cluster of 3 Cu atoms on Cu(100), lowest flat-lying form / r2SCAN+rVV10 / shortest Cu-Cu distance within the cluster: 2.46 Å / shortest distance to a surface Cu atom: 2.38 Å / net Bader charge on the cluster: -0.11 e / net Hirshfeld spin moment on the cluster: 0.0 μB / adhesion energy against the free cluster frozen in this shape (positive if bound): 7.80 eV
cluster of 4 Cu atoms on α-cristobalite SiO2(101) with 4.9 surface F per nm², lowest flat-lying form / r2SCAN+rVV10 / shortest Cu-Cu distance within the cluster: 2.23 Å / shortest distance to a surface F atom: 2.24 Å / net Bader charge on the cluster: 0.12 e / net Hirshfeld spin moment on the cluster: 0.0 μB / adhesion energy against the free cluster frozen in this shape (positive if bound): 0.81 eV